GGA-PBE gives orthorhombic Hf1 Mo1 N2 in Imm2 (-0.5% axial strain in the [100] direction) an average DOS within approximately ±0.2 eV of the Fermi level of 0.366 states/eV per atom, an energy difference ΔE with respect to the unstrained lattice of 0.401 meV per atom and a uniaxial stress σ (positive in tension) of -2.015 GPa.